Simulation summary

Task: estimate the r2SCAN meta-GGA result for the strontium lanthanum copper oxide SrLa3Cu2O8 in Amm2.
Answer: n(La 5d) per atom summed over filled states 1.2, centre of gravity of the occupied La 5d states with respect to the Fermi energy -3.43 eV, n(La 4f) per atom summed over filled states 0.2, centre of gravity of the occupied La 4f states with respect to the Fermi energy -2.57 eV, n(Cu 3d) per atom summed over filled states 9.1 and centre of gravity of the occupied Cu 3d states with respect to the Fermi energy -3.36 eV

Task: estimate the r2SCAN meta-GGA result for CoPd2Te2 in Ibam.
Answer: n(Co 3d) per atom summed over filled states 8.0, centre of gravity of the occupied Co 3d states with respect to the Fermi energy -1.87 eV, n(Pd 4d) per atom summed over filled states 9.3, centre of gravity of the occupied Pd 4d states with respect to the Fermi energy -3.16 eV, n(Te 5s) per atom summed over filled states 1.8 and centre of gravity of the occupied Te 5s states with respect to the Fermi energy -12.51 eV